Q: What does r2SCAN+rVV10 give for Zr(NEtMe)4 adsorbed on fluorinated monoclinic ZrO2(-111), with 18.0 F per nm² (intact molecule, surface coverage 0.75 nm^-2) (remark: the surface is metastable, as it has a lower form; a bond of the surface opens)?
A: The shortest interfacial N-Zr bond, adsorbate N to substrate Zr is 2.27 Å, the shortest interfacial Zr-F bond, adsorbate Zr to substrate F is 2.39 Å, the largest-magnitude change in Zr-N bond length on adsorption (signed) is 0.146 Å, the largest-magnitude change in C-N bond length on adsorption (signed) is 0.036 Å and the largest-magnitude change in C-H bond length on adsorption (signed) is 0.019 Å.